Calculations on α-ThSi2-type LaSi2 in I41/amd (compare: mixture) with RPBE yield a GGA-RPBE atomic volume of 22.27 Å3/atom and an E_form (GGA-RPBE) of -0.639 eV atom⁻¹. Experiment gives LaSi2 (I41/amd) a formation enthalpy of -44.4 kcal/mol (298 K).
Calculations on Bi₅O₅Sc₉ in P4/n (compare: mixture) with RPBE yield a GGA-RPBE atomic volume of 20.57 Å3/atom and an E_form (GGA-RPBE) of -1.805 eV atom⁻¹.
Calculations on AlCr₂N₃ in P3̄m1 (compare: mixture) with RPBE yield a GGA-RPBE atomic volume of 8.91 Å3/atom, an E_form (GGA-RPBE) of -0.564 eV atom⁻¹ and a maximum atomic moment m_max at the RPBE level of 2.17 Bohr magnetons.
With RPBE, we obtain for BaN₃O₃Ti₄ in I4/mmm (compare: mixture) a GGA-RPBE atomic volume of 12.13 Å3/atom and an E_form (GGA-RPBE) of -2.099 eV atom⁻¹.
With RPBE, we obtain for Al₃Co₃La in P4/nmm (compare: mixture) a GGA-RPBE atomic volume of 16.00 Å3/atom, an E_form (GGA-RPBE) of -0.460 eV atom⁻¹ and a maximum atomic moment m_max at the RPBE level of 0.00 Bohr magnetons.
Calculations on Ge₁₃Nd₃Ru₄ in Pm3̄n (compare: mixture) with RPBE (remark: 4f levels left out) yield a GGA-RPBE atomic volume of 19.53 Å3/atom and an E_form (GGA-RPBE) of -0.400 eV atom⁻¹.
Calculations on Ge₃ThY₃ in R3c (compare: mixture) with RPBE yield a GGA-RPBE atomic volume of 26.14 Å3/atom and an E_form (GGA-RPBE) of -0.794 eV atom⁻¹.
With RPBE, we obtain for Mn₂TiW in Fm3̄m (compare: elements) a GGA-RPBE atomic volume of 13.48 Å3/atom and an E_form (GGA-RPBE) of -0.216 eV atom⁻¹.